## Cr$_{5}$Ge$_{3}$ (space group I4/mcm), isolated Ga solute atom
r²SCAN results
remark: it replaces Ge
heat of solution at saturation: -0.03 eV
change of volume: -1.1 Å³ per solute atom

## Nb2(PO4)3 (space group C2/c)
r²SCAN results
nearest neighbours (P–O): 1.52 Å
nearest neighbours (Nb–O): 1.96 Å

## Li$_{4}$P$_{2}$O$_{8}$·4H$_{2}$O (space group P2$_{1}$/c), (100) face, top layer H, then LiO, from the bulk band edges
r²SCAN results
electron affinity: 1.40 eV

## hexagonal La$_{2}$O$_{3}$, zinc interstitial migration, net charge 0
RPA+ on r²SCAN's orbitals results
remark: this method missed its lab check
migration barrier (within the (0 0 1) plane): 0.97 eV

## NiO$_{2}$ (space group R$\bar{3}$m)
r²SCAN+U+rVV10 results
exfoliation energy: 22.3 meV/Å²
exfoliation energy: 49 meV/atom
layer ionisation energy: 9.14 eV
layer electron affinity: 6.96 eV

## BaLaAuSeS2 (space group Cmcm), Mg on La's site, in the growth that favours it most
r²SCAN+rVV10 with HSE06 band edges results
formation energy with Fermi level in mid gap: 0.66 eV

## YP$_{3}$O$_{9}$ (space group P2$_{1}$/m), (001) face, top layer YO, then O and P
r²SCAN results
filled surface states above valence top: 0.72 eV
empty surface states below conduction bottom: 1.19 eV
tensile surface stress averaged over directions: -0.1 N/m

## SrIrGe$_{3}$ (space group I4mm), (001) face, top layer half a layer of Ge, then 2 Ge and, on the other side, top layer half a layer of Ge, then Sr
r²SCAN results
mean surface energy: 1.24 J/m²
mean tensile surface stress averaged over directions: -0.1 N/m

## stannite-type Cu$_{2}$FeSnSe$_{4}$, (110) face, top layer FeSnSe$_{2}$, then Se, from the bulk band edges
HSE results
electron affinity: 4.74 eV

## chalcocyanite (CuSO$_{4}$), (010) face, top layer half a layer of O, then half a layer of SO$_{2}$, half a layer of O and Cu, from the bulk band edges
HSE results
ionization potential: 10.75 eV

## cotunnite-type CaF$_{2}$, calcium vacancy defect (VCa)
r²SCAN with HSE06 band edges results
emission width at 300 K (electron capture at charge -1): 1.03 eV

## Sr$_{2}$Bi$_{2}$O$_{2}$Se$_{3}$ (space group C2/m), bismuth-site nickel (NiBi), in the growth environment that most promotes this defect
r²SCAN with HSE06 band edges results
remark: further charges may be stable
formation energy with Fermi level in mid gap: 0.78 eV